Computed values

We ran r2SCAN on Cu<sub>3</sub>Ti<sub>3</sub>O<sub>8</sub> (space group #166) (remark: the magnetic order is undecided) and found that its net magnetic moment is 0.07 μB per atom.
When SrNiO3 (space group Pnma) is calculated with r2SCAN, the density is 5.36 g/cm³, the energy above competing phases is -76 meV/atom and the cohesive energy is 4.95 eV/atom.
When LiAsN<sub>2</sub> (space group #122) is calculated with r²SCAN+rVV10, the formation energy is -0.29 eV per atom.
When Nb<sub>2</sub>Ni<sub>5</sub>Cu (space group #123) (temperature: 1600) is calculated with PET-MAD, by classical dynamics at 300 K, the linear thermal expansion at 300 K in dynamics under a universal potential is 10.7 10⁻⁶/K.